First-principles data

Q: What does r²SCAN+rVV10 give for Cs2La6N2Te7 in C2/m?
A: The quadrupole coupling size (N) is 0.802 MHz and the highest NQR line (N) is 0.733 MHz.

Task: estimate the r2SCAN result for Ca2Sc2Si2O in I4/mmm.
Answer: quadrupole coupling size (Sc) 12.7 MHz, highest NQR line (Sc) 2.63 MHz, field gradient Vzz (Si) -0.57 ×10²¹ V/m², field gradient's asymmetry (Si) 0.00, field gradient Vzz (O) 0.58 ×10²¹ V/m² and field gradient's asymmetry (O) 0.00